First-principles data

compound, system, method, remark, result
amorphous Fe67W8Zr5B20 (at.%), -, r2SCAN, a learned potential made the glass, harmonic lattice specific heat CV at 100 K 0.192 kJ/(kg K); harmonic lattice specific heat CV at 150 K 0.270 kJ/(kg K); harmonic lattice specific heat CV at 200 K 0.317 kJ/(kg K); harmonic lattice specific heat CV at 250 K 0.346 kJ/(kg K); harmonic lattice specific heat CV at room temperature 0.365 kJ/(kg K); harmonic lattice specific heat CV at 400 K 0.388 kJ/(kg K)
amorphous Mg70Cu24Ag6 (at.%), -, r2SCAN, a learned potential made the glass; this method failed its lab check, total thermal conductivity (T = 600 K) 22.6 W/m·K
"amorphous HfO2–Ta2O5–SiO2 (76.1 mol% HfO2, 8.7 mol% Ta2O5, 15.2 mol% SiO2)", -, r2SCAN+rVV10, a learned potential made the glass; this method failed its lab check; its conductivities tend to be low, thermal conductivity at 600 K from Allen-Feldman theory 0.898 W/m·K
amorphous Hf72Sr28 oxynitride with 29% N, -, r2SCAN+rVV10, a learned potential made the glass, harmonic lattice specific heat CV at 500 K 0.320 kJ/(kg K); harmonic lattice specific heat CV at 600 K 0.330 kJ/(kg K)
"amorphous In2O3–Al2O3–MgO (71.6 mol% In2O3, 11.9 mol% Al2O3, 16.5 mol% MgO)", -, r2SCAN+rVV10, a learned potential made the glass; this method failed its lab check; its conductivities tend to be low, thermal conductivity at 600 K from Allen-Feldman theory 0.858 W/m·K
amorphous As45Se35S20 (at.%), -, r2SCAN+rVV10, a learned potential made the glass, harmonic lattice specific heat CV at 500 K 0.359 kJ/(kg K); harmonic lattice specific heat CV at 600 K 0.362 kJ/(kg K)
"amorphous Bi2O3–La2O3–Nb2O5 (60 mol% Bi2O3, 25 mol% La2O3, 15 mol% Nb2O5)", -, r2SCAN+rVV10, a learned potential made the glass, density 7.234 g/cc; Young's modulus E 49.329 GPa; mean coordination of the cations 5.443; average bond length 2.283 angstrom; ΔEf -2.203 eV atom⁻¹
amorphous As14Se86, -, r2SCAN+rVV10, a learned potential made the glass; this method failed its lab check; its conductivities tend to be low, thermal conductivity at 100 K from Allen-Feldman theory 0.123 W/m·K; thermal conductivity at 150 K from Allen-Feldman theory 0.129 W/m·K; thermal conductivity at 200 K from Allen-Feldman theory 0.131 W/m·K; thermal conductivity at 250 K from Allen-Feldman theory 0.133 W/m·K; thermal conductivity at 400 K from Allen-Feldman theory 0.134 W/m·K; thermal conductivity at 500 K from Allen-Feldman theory 0.135 W/m·K
amorphous Si0.95Ba0.05O1.44N0.34, -, r2SCAN, a learned potential made the glass, zero-frequency dielectric constant 5.155
amorphous Zr65Ni35 (at.%), -, r2SCAN, a learned potential made the glass; this method failed its lab check, total thermal conductivity (T = 100 K) 2.00 W/m·K; total thermal conductivity (T = 150 K) 2.81 W/m·K; total thermal conductivity (T = 200 K) 3.59 W/m·K; total thermal conductivity (T = 250 K) 4.35 W/m·K; total thermal conductivity (T = 400 K) 6.64 W/m·K; total thermal conductivity (T = 500 K) 8.18 W/m·K
amorphous O62.5Al25Si12.5, "point defect Nb_{Al}, mean over sites", HSE06, this method missed its lab check; a learned potential made the glass; HSE06 spreads holes too much in silica, "+2 → +1 charge transition level above the valence band top, atoms fixed in the relaxed structure of charge state +2 3.78 eV; vertical defect level below Ec, charge state +2 to +1 1.95 eV; +1 → +2 charge transition level above the valence band top, atoms fixed in the relaxed structure of charge state +1 0.73 eV; vertical defect level below Ec, charge state +1 to +2 5.01 eV; +1 → 0 charge transition level above the valence band top, atoms fixed in the relaxed structure of charge state +1 5.07 eV; vertical defect level below Ec, charge state +1 to 0 0.66 eV"
amorphous Ge14Sb16Te17Se53 (at.%), -, r2SCAN+rVV10, a learned potential made the glass, ion-clamped dielectric constant 9.63; zero-frequency dielectric constant 20.7